{"formula": "surface-hydroxylated m-HfO2(-111) (2.3 OH_t and 2.3 OH_br per nm²)", "case": "N atom (in C10H31N5Ta; bonded to 2 C and Ta; one of 4 alike) of reacted Ta(NMe2)5 (turned into C10H31N5Ta (with H from the slab, on Hf and O)), at a coverage of 0.76/nm²", "xc": "PBEsol ΔSCF on r2SCAN+rVV10 geometries", "remark": "its lab check passed, but had no case like this; other products may be lower", "N 1s XPS binding energy referred to the vacuum level of the surface before adsorption and calibrated to a single measured peak [eV]": 402.45}
{"formula": "AlN(0001) surface with 3/4 of the topmost Al atoms terminated by NH2 and the remaining 1/4 by NH3", "case": "Hf atom (bonded to 4 Cl, and to 3 N of the surface) of intact adsorbed HfCl4, at a coverage of 1.00/nm²", "xc": "r2SCAN ΔSCF on r2SCAN+rVV10 geometries", "remark": "its lab check passed, but had no case like this; the slab has an unscreened polarization field; the slab's own field lowers the top's lines by roughly 0.55 eV against the substrate's; its calibration, in a metal, may not carry over; less sure for a transition metal in a compound", "Hf 4f7/2 XPS binding energy referred to the vacuum level of the surface before adsorption and calibrated to a single measured peak [eV]": 20.42}
{"formula": "MgO", "sg": "Fm-3m", "case": "Cd atom occupying a Mg lattice site, neutral charge state", "xc": "r2SCAN + T-matrix and Boltzmann transport", "remark": "this method missed its lab check", "lattice thermal conductivity (LTC) with 1 × 10^17 defects/cm^3 at T = 300 K [W/(m K)]": 53.7, "κ_L at 300 K with 1 × 10¹⁸ defects/cm³ [W/(m K)]": 53.5, "phonon contribution to the thermal conductivity at 300 K with 1 × 10¹⁹ defects per cm³ [W/(m K)]": 51.3, "300 K lattice thermal conductivity at a defect density of 1E20 cm-3 [W/(m K)]": 40.8, "300 K lattice thermal conductivity at a defect density of 1E21 cm-3 [W/(m K)]": 19.2}
{"formula": "Ru", "sg": "P63/mmc", "case": "P on Ru's site at the coherent twin boundary on (10-11)", "xc": "r2SCAN", "Bader charge of P on the tighter site in the fault plane [e]": -0.37, "d_NN(P), tighter site in the fault plane [Å]": 2.45, "QTAIM charge of P at a site remote from the fault [e]": -0.38, "d_NN(P) far from the fault [Å]": 2.613, "relaxation volume far from the fault [Å3]": -1.3}
{"formula": "amorphous InGaZnO4", "case": "In atom (bonded to 6 O; 3.89 Å from the defect) at interstitial H (charge -1; as a hydroxyl; nearest metals In at 2.5 Å, In at 2.5 Å, In at 2.6 Å, Zn at 2.9 Å and Ga at 3.1 Å)", "xc": "HSE06 on r2SCAN geometries", "remark": "such values missed their lab check, which had only other elements; a learned potential made the glass; metals trap two of the electrons, and in HSE06 such forms are almost never as stable as charge +1; includes a lasting rearrangement of the glass", "C_Q (e²qQ/h) of ¹¹⁵In [MHz]": -160}
{"formula": "lone Cs atom on a substrate-free pristine hexagonal bilayer SiO2 membrane", "xc": "r2SCAN+rVV10", "remark": "this method missed its lab check", "maximum binding energy over all sites, relative to the free atom (positive = bound) [eV]": 0.72, "energy at the penetration transition state, referenced to the free atom [eV]": 2.18, "E_f at the lowest-energy site (μ_Cs = bulk Cs) [eV]": 0.05, "E_f of the penetration transition state (μ_Cs = bulk Cs) [eV]": 2.95}
{"formula": "gaseous Ge(NMe2)3", "case": "name: tris(dimethylamido)germanium", "xc": "binary-encounter-Bethe (BEB) theory on Hartree-Fock orbitals with an ωB97M-V threshold", "remark": "not checked against measurements", "total electron ionization (EI) cross-section maximum [Å²]": 26.5, "electron energy at the peak of the ionisation cross section [eV]": 74}
{"formula": "2H-S2W", "sg": "P63/mmc", "case": "H–H defect pair (H_{i}–H_{i}), 2H polytype, at the measured lattice, charge 0, C2h symmetry, local vibrational mode: the 5th highest of 5, a hindered rotation of H2, far from harmonic", "xc": "r2SCAN", "remark": "may lie within the host's longitudinal optical band", "fractional contribution of one of the defect's two hydrogen atoms to the kinetic energy of the mode": 0.46, "mode kinetic energy fraction on the second of the defect's two H atoms": 0.46, "angle of the mode eigenvector to the crystallographic c axis at one of the defect's two hydrogen atoms [°]": 6}
{"formula": "P-4m2 Si3Ge with 3.8×10²⁰ Al atoms/cm³ occupying 3.12% of the Ge positions", "case": "ordered alloy, periodically repeated neutral dopants, lattice constants fixed at the undoped r2SCAN values, no SOC", "xc": "TASK on r2SCAN geometries", "remark": "the same calculation in HSE06 missed its lab check", "hole optical mass [m0]": 0.304, "Drude plasma frequency [eV]": 1.31}
{"formula": "reaction SiClOCH(CH2N(CH3)2)(CH3)* → SiOCH(CH2N(CH3)2)(CH3)* + Cl* on Ni/Si-terminated NiSi(010) (axes b < a < c)", "xc": "harmonic transition-state theory on rev-vdW-DF2", "remark": "this method missed its lab check on barriers; the surface itself rearranges", "log10 k_fwd (s⁻¹) at 200 °C": 8.6, "log10 k_fwd (s⁻¹) at 300 °C": 9.3, "log10 k_fwd (s⁻¹) at 400 °C": 9.8, "log10 of the reverse rate coefficient in s⁻¹ per surface site at 300 °C, for unit coverages of the reacting species": 7.4}
{"formula": "In-Zn-O in the amorphous phase (In:Zn at. ratio 2:1)", "case": "O atom (bonded to 3 In and 1 Zn; 3.75 Å from the defect) at interstitial H (charge -1; as H on metal; nearest metals In at 1.8 Å, In at 1.9 Å, Zn at 2.9 Å, In at 3.0 Å and Zn at 3.4 Å)", "xc": "LAK on r2SCAN geometries", "remark": "such values missed their lab check; a learned potential made the glass; usually not the lowest form at this charge", "¹⁷O C_Q [MHz]": 3.06}
{"formula": "Mo", "sg": "Im-3m", "case": "tensile loading in the [110] direction, uniaxial stress state", "xc": "r2SCAN", "remark": "past the first instability in r2SCAN", "true stress at 37.5% elongation [GPa]": 42.6}